Formula, Space group, Theory, Shear modulus μ [GPa], Elastic modulus [GPa]
BaBeSi, P63/mmc, DFT (r2SCAN), 36, 88
SnP2S6, Cc, r2SCAN+rVV10, 12, 31